DFT results

[r2SCAN meta-GGA] spinel Fe2MnO4: Curie temperature (Tc) = 668 K, magnetic ordering temperature in the mean-field approximation = 879 K, Curie-Weiss temperature θCW = -1000 K, bandwidth of the spin-wave dispersion = 147 meV, quadratic spin-wave dispersion coefficient = 514 meV Å², Aex = 13 pJ/m [experimental value: Curie temperature 573 K (spinel, about 80% normal spinel), Curie-Weiss temperature 580 K (spinel, polycrystal, magnetic susceptibility)]